Computed values

Calculations on MnPtCu2 in I4/mmm with r2SCAN (remark: metallic, and in good metals electrons carry most of the heat) yield a Pugh's ductility index (B/G) of 2.60, a longitudinal wave speed cL of 4.62 km s⁻¹, a shear wave velocity of 2.33 km s⁻¹, a vm of 2.61 km s⁻¹, a Debye temperature TD of 328 K and a κ_min of 0.92 W m-1 K-1. With r2SCAN+U, we obtain for KFeMo2O8 in P-3m1 a Pugh's ductility index (B/G) of 1.71, a longitudinal wave speed cL of 4.56 km s⁻¹, a shear wave velocity of 2.61 km s⁻¹, a vm of 2.90 km s⁻¹, a Debye temperature TD of 339 K and a κ_min of 0.84 W m-1 K-1. With r2SCAN, we obtain for Y2Pt3CuGe4 in P-4m2 (remark: metallic, and in good metals electrons carry most of the heat) a Pugh's ductility index (B/G) of 4.05, a longitudinal wave speed cL of 4.21 km s⁻¹, a shear wave velocity of 1.82 km s⁻¹, a vm of 2.05 km s⁻¹, a Debye temperature TD of 233 K and a κ_min of 0.63 W m-1 K-1. With r2SCAN, we obtain for CaNi6Ga4 in P-6m2 (remark: metallic, and in good metals electrons carry most of the heat) a Pugh's ductility index (B/G) of 2.77, a longitudinal wave speed cL of 5.24 km s⁻¹, a shear wave velocity of 2.59 km s⁻¹, a vm of 2.90 km s⁻¹, a Debye temperature TD of 362 K and a κ_min of 1.0 W m-1 K-1.